the Cr-In compound Cr3In (Pm-3n, No. 223) was studied in DFT-r2SCAN, where its volume equals 13.4 Å³/atom.